compound & space group & system & observed & method & remark & result \\
\hline
LaY$_{4}$Ag (101) surface & P4/mmm, tetragonal & thickness t = 10.4 Å & - & mBEEF & - & density of states within about 0.2 eV of the Fermi energy 1.422 states/eV per atom \\
SrLaIn & P6$_{3}$/mmc, hexagonal & - & - & N12-SX & - & calculated electronic band gap 0.0 eV \\
Na$_{2}$PdH$_{6}$ (111) surface & Fm$\bar{3}$m, cubic & thickness t = 8.3 Å & - & DFT-PBEsol & - & E$_{vac}$ − E$_{CBM}$ 2.5 eV \\
Hf$_{2}$ZrTiN$_{2}$ (010) surface & Amm2, orthorhombic & thickness t = 11.2 Å & - & DFT-PBEsol & - & surface energy γ 2.5 J/m2 \\
MoTe$_{2}$ & P6$_{3}$mc, hexagonal & - & MoTe2 (hexagonal, P63/mmc): density 7.7 g/cm³ (298 K) & r2SCAN+rVV10 & - & cell length a 3.546 Å; unit-cell parameter c 28.74 Å; crystallographic density D$_{x}$ 7.454 g/cm3; average nearest-neighbor distance ⟨d$_{NN}$⟩ 2.720 Å; avg. interlayer spacing 7.185 Å \\
Ta$_{3}$W$_{2}$Mo (100) surface & P2/m, monoclinic & thickness t = 8.4 Å & - & DFT-PBEsol & - & work function Φ 4.0 eV \\
GeSbTe$_{3}$ & P2$_{1}$/m, monoclinic & - & - & r2SCAN+rVV10 & - & cell length a 7.090 Å; unit cell dimension b 4.103 Å; unit-cell parameter c 10.64 Å; crystallographic density D$_{x}$ 6.356 g/cm3; average nearest-neighbor distance ⟨d$_{NN}$⟩ 2.871 Å; lattice angle β of the conventional cell 103.0 ° \\
Ca3Cu2Al7 & C2/m & - & - & DFT (r2SCAN) & - & cell length a 9.625 Å; unit cell dimension b 5.553 Å; unit-cell parameter c 9.133 Å; crystallographic density D$_{x}$ 3.169 g/cm3; average nearest-neighbor distance ⟨d$_{NN}$⟩ 2.724 Å; lattice angle β of the conventional cell 110.5 ° \\
MnFe$_{2}$Ni$_{3}$ (100) surface & P4/nmm, tetragonal & thickness t = 7.0 Å & - & DFT-PBEsol & - & surface energy γ 2.7 J/m2 \\
ErCuSi & P63/mmc & Lu substituting for Er, 1 in 8 & - & DFT (r2SCAN) & doubtful & density of states within about 0.4 eV of the Fermi energy 1.235 states/eV per atom \\
In$_{4}$P$_{3}$Sb & P1, triclinic & Sn substituting for In (site 1 of 8), 1/16 substitution & - & DFT (r2SCAN) & - & calculated energy of the lowest unoccupied state relative to the highest occupied state 0.000 eV \\
TiAlMo$_{12}$ & P2/m, monoclinic & - & - & DFT (r2SCAN) & - & V/N 16 Å³/atom \\
V3CoNi2 & P4/mmm & (101) surface, 9.8 Å film & - & HISS & - & work function Φ 4.3 eV \\
BaMgAu$_{2}$Zn & - & (100)-oriented film, thickness of about 9 Å, with substitution of the outermost Au by Cd & - & HISS & - & calculated electronic band gap 0.0 eV \\
RhAl$_{6}$Ge$_{2}$ (10$\bar{1}$0) surface & P$\bar{6}$2m, hexagonal & thickness t = 11.6 Å & - & DFT-PBEsol & - & work function Φ 4.0 eV \\
Mg$_{4}$PdBi (001) surface & C2/c, monoclinic & thickness t = 10.5 Å & - & r2SCAN+SOC & doubtful: it includes the strain energy of another functional's geometry & surface energy γ 0.8 J/m2 \\
Ga$_{3}$Al$_{2}$N$_{2}$P$_{3}$ & I$\bar{4}$m2, tetragonal & - & - & MACE-MPA-0 (machine-learned potential) & without LO-TO splitting & highest optical phonon frequency at Γ 478 cm-1 \\
NiZnAs (001) surface & P4/nmm, tetragonal & thickness t = 16.6 Å & - & DFT (LDA) & - & work function Φ 4.8 eV \\
PdFePt5 & Cm & - & - & SevenNet-0 (machine-learned potential) & - & E$_{f}$ 0.0 eV/atom \\
CoPdNi$_{3}$ & R3m, rhombohedral & - & - & MACE-MPA-0 (machine-learned potential) & - & lowest optical-branch frequency at the BZ center (negative for an imaginary mode) 76.34 cm-1 \\
Co$_{5}$NiAg$_{2}$ & Cm, monoclinic & - & - & DFT-PBEsol & - & cell length a 9.084 Å; unit cell dimension b 2.587 Å; unit-cell parameter c 8.756 Å \\
EuHBr (100) surface & P4/nmm, tetragonal & thickness t = 10.1 Å & - & HISS & - & maximum atom-resolved spin moment 6.844 μ_B \\
ScRu$_{2}$Ga$_{2}$ (100) surface & P4/mbm, tetragonal & thickness t = 14.1 Å & - & mBEEF & doubtful: it includes the strain energy of another functional's geometry & surface energy γ 2.1 J/m2 \\
Sn$_{2}$GeSi (010) surface & Pm, monoclinic & slab thickness 14.8 Å, H-passivated & - & DFT-PBEsol & - & calculated smallest valence-to-conduction band gap at the same k-point 0.567 eV \\
Au$_{8}$Zn$_{2}$Sn (001) surface & C2/m, monoclinic & thickness t = 12.8 Å & - & hybrid DFT (HSE06) & - & work function Φ 4.7 eV \\
SrAuP & - & (100)-oriented film, about 8 Å thick, orientation given in the ordered crystal's axes, with mercury in place of the outermost gold & - & hybrid DFT (HSE06) & doubtful: this k-mesh is coarse for a metal & work function Φ 3.2 eV \\
Li$_{2}$CeN$_{2}$ (10$\bar{1}$1) surface & P$\bar{3}$m1, trigonal & thickness t = 5.4 Å & - & DFT (r2SCAN) & - & E$_{vac}$ − E$_{CBM}$ 1.8 eV \\
La$_{2}$P$_{2}$SeS & Pnma, orthorhombic & - & - & PET-OMAD-S+D3(BJ) (machine-learned potential) & - & V/N 23 Å³/atom \\
ZrTiCu$_{2}$Si$_{4}$ & P4mm, tetragonal & neutral antisite Si on the Cu sublattice, 32-atom supercell, elemental reference states & - & DFT-PBEsol & - & ΔE$_{f}$ -0.2 eV \\
Ba2MgAg3Sn4 & C222 & Bi substituting for Sn (site 1 of 3), 1 in 12 & - & r2SCAN+SOC & - & substitution energy E$_{sub}$ 0.0 eV \\
Nb3Se5 & P1 & neutral Se vacancy (site 7 of 10), 48-atom cell, Nb-rich & - & hybrid DFT (HSE06) & doubtful: it includes the strain energy of another functional's geometry & ΔE$_{f}$ 1.7 eV \\
Mg$_{2}$Cd$_{2}$S$_{3}$Se & P4/mmm, tetragonal & - & - & DFT-PBEsol & - & E$_{f}$ -0.9 eV/atom \\